Simulation summary

Within DFT-LDA, GaAlPSb (#115) is found to have a calculated band gap of 0.35 eV.
Within PBEsol+D3(BJ), NaLiMgSe2 (P3m1) is found to have a calculated band gap of 2.21 eV.
Ag₂SbAlS₄ (#82) was studied in DFT (PBEsol), where its energy of formation equals -0.38 eV/atom.
MgZn₂O₃ (#139) (+1.6% biaxial strain in the (001) plane) was studied in rigid-ion Morse (force field), where its volume equals 9.4 Å³/atom.
Within PET-MAD-S 1.6 (machine-learned potential), Ta₄Al₃ (#191) is found to have a volume of 16.5 Å³/atom.
Within DFT (PBEsol), T′-phase La₂CuO₄ (+2% biaxial strain in the (001) plane, other dimensions held) is found to have a resistivity from phonons at 300 K (in the basal plane) of 32.81 μΩ cm, an electron-phonon coupling constant λ of 0.255 and an electrons' mean free path at 300 K of 7.941 nm.
K2YScTe4 (P2/m) was studied in DFT-LDA, where its volume equals 31.5 Å³/atom.
CsCuS (Cmcm) was studied in r2SCAN meta-GGA (remark: without LO-TO splitting), where its top optical phonon equals 418 cm-1.
CsZnTlCl4 (I4mm) was studied in HSE06 hybrid DFT, where its calculated smallest direct gap equals 5.019 eV.
Ti₂NbMo₃N₆ (#146) was studied in PET-OMat-S (machine-learned potential), where its lowest optical phonon at the zone centre (negative if imaginary) equals 157.2 cm⁻¹.
Within r2SCAN-L, LaPdSi (#187) is found to have a calculated band gap of 0.00 eV.
B₅P₂AsSb₂ (#160) was studied in r2SCAN meta-GGA, where its hole mass (harmonic mean over directions) equals 0.240 m_e.
Within r2SCAN meta-GGA, BeZnGe₂As₄ (#82) (+1% uniaxial strain along [110], other dimensions held) is found to have a calculated smallest direct gap of 1.096 eV.
Within WC, Sr₃Se₂Te (#164) is found to have a mean electron mass of 0.37 m_e.
Sr2Pd2Au2SiGe3 (C2) was studied in GAM, where its density of states within about 0.4 eV of the Fermi level equals 0.445 states/eV per atom and its energy of mixing from SrPdAuSi2 and SrPdAuGe2 in the I-4m2 structure equals -0.861 meV/atom.
Within DFT (PBEsol), ZrPdIn₂ (#123) is found to have a lowest optical phonon at the zone centre (negative if imaginary) of 102.3 cm⁻¹, a resistivity from phonons at 300 K (in the basal plane) of 14.59 μΩ cm, a resistivity from phonons at 300 K (along c) of 14.15 μΩ cm, an electron-phonon coupling constant λ of 0.272 and an electrons' mean free path at 300 K of 10.71 nm.